{"compound": "Zn at the (310)[001] Σ5 STGB of bcc W", "system": "boundary loaded with 1.26 solute atoms per nm²", "method": "r²SCAN", "remark": "this method missed its lab check", "segregation energy from its most stable site in bulk W (negative if bound) (most stable site) [eV]": -0.61}